Calculated properties

According to the Boltzmann equation for a metal (r²SCAN, scaled by Ziman's formula, with PBEsol's spin-orbit correction), LuZrPd₆ (#225) (spin-orbit: if heavy) has a phonon contribution to the resistivity at 77 K from Ziman's formula with the r2SCAN functional and any spin-orbit coupling (SOC) correction of 0.84 micro-ohm cm.